Computed values

We ran HSE06 on r2SCAN geometries on a Ga atom (bonded to 4 O; 4.00 Å from the defect) at interstitial H (charge -1; as a hydroxyl; nearest metals Ga at 2.4 Å, Zn at 2.6 Å, In at 2.9 Å, Zn at 3.0 Å and Zn at 3.0 Å) in amorphous multicomponent oxide with In, Ga and Zn cations in a mole ratio of 1:3:2 (remark: such values missed their lab check; a learned potential made the glass; metals trap two of the electrons, and in HSE06 such forms are almost never as stable as charge +1; includes a lasting rearrangement of the glass) and found that its quadrupole coupling C_Q of ⁷¹Ga is -11.5 MHz. When a vacancy–Mg defect pair (v_O–Mg_Si) in α-quartz SiO2 (charge +1, spin 1/2, about C1 symmetry, nucleus: Mg with 3 O at 1.80 to 1.96 Å, part of the defect, 1.96 Å from the atom with the most spin) is calculated with PBEsol on HSE06 geometries (remark: HSE06, which gave the structure, may spread the hole too far; the isotropic part lacks core polarization), the isotropic ²⁵Mg hyperfine coupling a is 3.78 MHz and the axial ²⁵Mg hyperfine coupling b (A∥ = a + 2b) is -0.17 MHz. When Sn replacing Hf in baddeleyite-type HfO2 (net spin 0 μB at charge 0 and 1 μB at charge -1) is calculated with HSE06 (remark: one charge is never the lowest (negative U); such energies were too low in their lab check), the vertical photoionization energy (electron release from charge -1) is 2.29 eV. When interstitial C (C_i) diffusion in Mo in Im-3m (path: the lowest for long-range travel) is calculated with PBEsol (remark: this method missed its lab check), the migration volume (positive if pressure raises the barrier) is 0.9 Å³, the slope of the migration barrier with tensile biaxial strain in the (110) plane (minimum over orientations) is -62 meV/%, the slope of the migration barrier with tensile biaxial strain in the (110) plane (maximum over orientations) is 72 meV/%, the slope of the migration barrier with tensile strain under uniaxial stress along [100] (minimum over orientations) is -66 meV/% and the slope of the migration barrier with tensile strain under uniaxial stress along [100] (maximum over orientations) is 110 meV/%. When a C atom (in C3H9Si; bonded to 3 H and Si; one of 3 alike) of the adsorbed product of the step O-H* + SiMe3(NMe2) → O-SiMe3* + HNMe2 on hydroxylated (010) surface of β-Ga2O3 with OH densities of 5.8 nm⁻² (terminal) and 5.8 nm⁻² (bridging) (coverage 0.73 per nm²) is calculated with r2SCAN ΔSCF on r2SCAN+rVV10 geometries (remark: not checked against measurements; the product may have lower forms), the core-level C 1s binding-energy shift (relative to C bonded to 3 H and Si in gaseous SiMe3(NMe2)) is -0.84 eV, the initial-state part of the C 1s shift (relative to C bonded to 3 H and Si in gaseous SiMe3(NMe2)) is 0.02 eV and the final-state (screening) part of the C 1s shift (relative to C bonded to 3 H and Si in gaseous SiMe3(NMe2)) is -0.86 eV. When the reaction HfCpCl3 → Hf(C5H5)Cl2* + Cl* (HfCpCl3 = trichloro(cyclopentadienyl)hafnium) at a full inhibitor layer of aniline (bound by aniline → C6H6N* + ½ H2; 2.0 per nm²), less one molecule per cell, on bare W(110) surface (1.48 nm² cell) is calculated with r2SCAN+rVV10 (remark: not checked against measurements), the reaction energy (from the separated reactants to the adsorbed products) is -2.80 eV. We ran HSE06 ΔSCF on r2SCAN geometries on an In atom (with a share of the trapped electrons; neighbours O at 2.10, 2.16 and 2.25 Å; nearest metal In at 2.81 Å; 2.71 Å from the defect) at interstitial H (charge -1; as a hydroxyl; nearest metals Zn at 2.4 Å, Zn at 2.5 Å, In at 2.7 Å, In at 2.8 Å and Ga at 3.2 Å) in amorphous InGaZnO4 quenched at 270 K/ps (remark: not checked against measurements; a learned potential made the glass; metals trap two of the electrons, and in HSE06 such forms are almost never as stable as charge +1; without the cell's charged background, about 0.2 eV higher per unit of positive charge) and found that its core-level In 3d binding-energy shift (relative to its element's mean in the defect-free film) is -0.63 eV. When ScCo2Si2 in I4/mmm (averaged over orientations, single crystal with fully diffuse surfaces) is calculated with PBEsol + a Boltzmann size-effect model (remark: not checked against measurements; its bulk resistivity comes from a calculation that missed its lab check), the thin-film resistivity at 295 K (5 nm thick) is 33.5 μΩ cm, the thin-film resistivity at 295 K (10 nm thick) is 26.1 μΩ cm, the thin-film resistivity at 295 K (20 nm thick) is 22.1 μΩ cm and the thin-film resistivity at 295 K (50 nm thick) is 19.8 μΩ cm. We ran HSE06 on a Ga vacancy with added 3 H near the interface of amorphous Al2O3 on amorphous InGa3Zn2O8 (2.2 Å into the amorphous InGa3Zn2O8 from interface 1) (remark: one site in one model; this method missed its lab check) and found that its isotropic O-17 hyperfine coupling of the atom with the most spin (charge state +3) is -52.5 MHz. We ran rev-vdW-DF2 on Ta((CH3)3CN)(NH3) adsorbed on N-terminated ε-TaN(10-11) and found that its shortest bond from adsorbate Ta to surface N is 2.02 Å, its shortest bond from adsorbate Ta to surface Ta is 2.79 Å, its shortest bond from adsorbate H to surface Ta is 2.22 Å, its shortest bond from adsorbate N to surface Ta is 2.25 Å, its longest C-C bond length within the adsorbate is 1.55 Å and its longest Ta-N bond length within the adsorbate is 2.31 Å. When the reaction O-H* + RuCp2 → O-Ru(C5H5)* + CpH (first ligand exchange) on hydroxylated α-Al2O3(0001) with 15.3 bridging OH/nm² (1.37 nm² cell) is calculated with HSE06-D3(BJ)//r2SCAN+rVV10 (remark: not checked against measurements), the adsorption energy before reaction (negative if bound) is -0.93 eV, the reaction energy (from the separated reactants to the separated products) is 1.66 eV, the reaction energy (from the separated reactants to the separated products, at the best site found) is 1.41 eV and the reaction energy (from the separated reactants to the adsorbed products, before desorption) is 2.63 eV. When HfI4 adsorbed on silicon (100)-(2×1) terminated with one Cl per dimer atom (coverage 0.85 per nm², reacted: split into HfClI3 (with Cl from the surface, unbound) and I (on Si), 1 Hf-I bond opened) is calculated with rev-vdW-DF2//r2SCAN+rVV10 (remark: not checked against measurements; other products may be lower), the reactive adsorption energy from the gas (negative if exothermic) is -0.57 eV. When [WO2Cl2(H2O)2](aq) (octahedral, singlet) is calculated with ωB97M-V/SMD//B3LYP-D4 with 12 explicit outer waters, the total intrinsic atomic orbital charge on the outer waters is 0.21 e. We ran B2GP-PLYP-D3(BJ)//ωB97X-D3(BJ) on the gas-phase dissociative ionization e⁻ + ZnCl(iPr-amd) → ZnCl + iPr-amd⁺ (rearranged) + 2 e⁻ (iPr-amd: N,N'-diisopropylacetamidinato) (remark: not checked against measurements) and found that its thermochemical threshold energy at 0 K is 9.33 eV. We ran HSE06 on H at an interstitial site in monoclinic As2Se3 (with the pure elements as reservoirs) (remark: a lower state may be missing; not checked against measurements) and found that its formation energy with Fermi level in mid gap is 0.81 eV, its most stable charge with Fermi level in mid gap is 1 e, its formation energy with Fermi level at valence band top (charge +1) is -0.22 eV and its formation energy with Fermi level at valence band top (charge -1) is 2.06 eV. We ran transition-state theory on ωB97M-V//r2SCAN+rVV10 on 1,3-dimethylimidazol-2-ylidene adsorbed on amorphous Si3N4 surface with 4.3 NH2 nm⁻² and 4.3 NH nm⁻² (1.16 nm² cell, gas at 10 Pa) (remark: not checked against measurements; one patch of a glass that a learned potential made; the slab has a lower form) and found that its log10 of the equilibrium fractional coverage by the intact molecule, ignoring reactions (250 °C) is -3.3. When the gas-phase dissociative ionization e⁻ + CF3C≡CF → CF3CC⁺ (rearranged) + F + 2 e⁻ (parent molecule: tetrafluoropropyne) is calculated with PBE0-D3(BJ)//ωB97X-D3(BJ), the thermochemical threshold energy at 0 K is 15.71 eV. When splitting of an adsorbed SiC species into atomic C and atomic Si, both adsorbed on Ru(0001) is calculated with non-spin-polarized r2SCAN+rVV10//rev-vdW-DF2 in VASP (remark: the same calculation in rev-vdW-DF2 missed its lab check; these minima needn't be the lowest), the forward barrier from the local minimum just before the transition state is 0.392 eV and the reverse barrier from the local minimum just after the transition state is 0.486 eV. When the gas-phase dissociative electron attachment e⁻ + BCl2(OEt) → BCl2 + OEt⁻ is calculated with r2SCAN-D4//ωB97X-D3(BJ) (remark: not checked against measurements), the thermochemical threshold energy at 0 K is 3.93 eV. When O monovacancy in a free-standing BiOCl monolayer is calculated with r2SCAN+rVV10+SOC (remark: such values missed their lab check), the transition level above valence band (+2/0) is 1.87 eV, the transition level below conduction band (+2/0) is 0.98 eV, the transition level relative to the vacuum level (+2/0) is -5.87 eV, the transition level above valence band (0/-2) is 2.87 eV, the transition level below conduction band (0/-2) is -0.02 eV and the transition level relative to the vacuum level (0/-2) is -4.87 eV. When CH3C adsorbed on Ir(211) is calculated with rev-vdW-DF2 (remark: this method missed its lab check), the formation energy (against CH4(g) and H2(g)) is 0.73 eV. When Pb on C's site in 4H-SiC in P63mc (on the 2b site with 4 Si neighbours at a mean 1.88 Å) is calculated with G0W0@r2SCAN + r2SCAN relaxation energies (remark: spin-orbit coupling matters here, and is left out; the host's gap may be too narrow; not converged with the cell's size; not checked against measurements), the transition level above valence band (+2/+1) is 0.68 eV and the transition level above valence band (+1/0) is 1.19 eV. We ran BEEF-vdW on rescaled rev-vdW-DF2 geometries on diffusion of subsurface F toward the Si-terminated C54-TiSi2(111) surface (axes a < b < c, the most weakly bound atom of an adsorbed layer of 10.3 F atoms/nm² (7 per cell), with the others left on the surface, from its most stable site 2.15 to 4.3 Å deep to that up to 2.15 Å deep) (remark: not checked against measurements; the clean surface is partly reconstructed; the layer reconstructs the surface, and other reconstructions may be lower; metastable, as a structure with a displaced host atom lies lower; the saddle leads to a state with a displaced host atom) and found that its overall barrier (without zero-point energy) is 0.18 eV. We ran CCSD(T)//ωB97X-D3(BJ) on F⁻ production by DEA to gas-phase YOF with YO as the neutral fragment (remark: not checked against measurements) and found that its thermochemical threshold energy at 0 K is 2.53 eV.